Computed values

According to r2SCAN+rVV10, Cu$_4$ScLa [P6/mmm, hexagonal] has a rigidity modulus of 23 GPa and a Young's modulus E of 63 GPa.
According to PBEsol, LiMgCuAl [F-43m] has a rigidity modulus of 51 GPa and a Young's modulus E of 123 GPa.
According to r2SCAN, Ag2ZnSiTe4 [I-4] has a rigidity modulus of 17 GPa and a Young's modulus E of 46 GPa.
At the r2SCAN level, C15 Ir$_2$Lu shows a rigidity modulus of 101 GPa and a Young's modulus E of 264 GPa.
According to r2SCAN+rVV10, LuRh3C [Pm-3m] has a rigidity modulus of 94 GPa and a Young's modulus E of 249 GPa.
At the LDA level, Pd2AuSn2 [P3m1] shows a rigidity modulus of 22 GPa and a Young's modulus E of 62 GPa.
At the r2SCAN+rVV10 level, SnAg$_2$Te$_3$ [Cc, monoclinic] shows a rigidity modulus of 12 GPa and a Young's modulus E of 33 GPa.
According to r2SCAN, InBiTe$_2$ [R$\bar{3}$m, rhombohedral] has a rigidity modulus of 23 GPa and a Young's modulus E of 56 GPa.
According to r2SCAN, Ir$_2$Mn [Cmcm, orthorhombic] has a rigidity modulus of 117 GPa and a Young's modulus E of 302 GPa.
At the r2SCAN level, L21 SnMnCu$_2$ shows a rigidity modulus of 30 GPa and a Young's modulus E of 83 GPa.
According to r2SCAN+rVV10, InNbHf$_2$ [P4/mmm, tetragonal] has a rigidity modulus of 51 GPa and a Young's modulus E of 133 GPa.
According to r2SCAN+rVV10, Al$_2$Zn$_3$S$_6$ [R3, rhombohedral] has a rigidity modulus of 30 GPa and a Young's modulus E of 77 GPa.